Fe3O4 [P2/m]; r2SCAN+U; spin splitting between the valence band edges 0.15 eV; conduction band edge splitting ΔEc between spin channels 0.58 eV
ZnVP2O7 [P-1]; r2SCAN+U; spin splitting between the valence band edges 3.15 eV; conduction band edge splitting ΔEc between spin channels 0.10 eV
MnRh5Se8 [F-43m]; r2SCAN; spin splitting between the valence band edges 0.03 eV; conduction band edge splitting ΔEc between spin channels 0.43 eV
MgS8V4 [F-43m]; r2SCAN; spin splitting between the valence band edges 0.18 eV; conduction band edge splitting ΔEc between spin channels 0.08 eV
La2PuS5 [Pnma]; r2SCAN; spin splitting between the valence band edges 0.44 eV; conduction band edge splitting ΔEc between spin channels 0.93 eV
F6PaPb [Fm-3m]; r2SCAN; spin splitting between the valence band edges 3.95 eV; conduction band edge splitting ΔEc between spin channels 0.31 eV
Na2PuSbSe4 [P2/m]; r2SCAN+rVV10; spin splitting between the valence band edges 0.48 eV; conduction band edge splitting ΔEc between spin channels 0.16 eV
Ag5F8Zn [I-4]; r2SCAN; spin splitting between the valence band edges 0.27 eV; conduction band edge splitting ΔEc between spin channels 0.71 eV